Computed values

r²SCAN+rVV10 gives aluminum substituting for beryllium (next to 10 Be, 1 Ni and 3 Zn) in rhombohedral Be6NiZn (space group R-3m) (1 in every 24 substituted) (remark: doubtful) a substitution energy of 0.60 eV.
r2SCAN meta-GGA gives iridium substituting for silicon in cubic Ni2SiO4 (space group Fd-3m) (1 in every 4 substituted) a substitution energy of 8.86 eV.
DFT-LDA gives Ca substituting for Mg (14-fold site) in Mg3Ag4Al (space group I4/mmm) (1 in 15) (remark: doubtful: it includes the strain energy of another functional's geometry) a substitution energy of 0.27 eV.
MACE-MPA-0 (machine-learned potential) gives nickel substituting for copper in orthorhombic KCuS (space group Pnma) (1 in every 8 substituted) a substitution energy of 0.52 eV.
DFT (PBEsol) predicts that nickel substituting for cobalt (6-fold site) in hexagonal YCo4Al (space group P-6m2) (1 in every 24 substituted) has a substitution energy of -0.10 eV.
MS-PBEl predicts that antimony substituting for silicon in tetragonal BaIr4Si4 (space group I4/m) (1 in every 12 substituted) (remark: doubtful: it includes the strain energy of another functional's geometry) has a substitution energy of 1.88 eV.
HSE06 hybrid DFT gives antimony substituting for tin in tetragonal PtPd9Sn2 (space group P4/mmm) (1 in every 8 substituted) (remark: doubtful: it includes the strain energy of another functional's geometry) a substitution energy of 0.36 eV.
r²SCAN+D3(BJ) predicts that aluminum substituting for gallium in monoclinic Pt4Zn3Ga (space group C2/m) (1 in every 4 substituted) has a substitution energy of -0.94 eV.
DFT (PBEsol) predicts that tin substituting for tantalum in monoclinic LaTaO4 (1 in every 4 substituted) has a substitution energy of 6.76 eV.
r2SCAN meta-GGA gives iodine substituting for selenium (site 3 of 4) in 6R-TaSe2 (1 in every 16 substituted) (remark: doubtful: it includes the strain energy of another functional's geometry) a substitution energy of 0.23 eV.
DFT (PBEsol) gives iodine substituting for selenium in tetragonal Cu2PSe4 (space group I-42m) (1 in every 20 substituted) a substitution energy of 0.00 eV.
r2SCAN meta-GGA gives rhenium substituting for tungsten in tetragonal WO3 (space group P4/nmm) (1 in every 8 substituted) (remark: doubtful: two programs disagree under PBEsol) a substitution energy of 2.82 eV.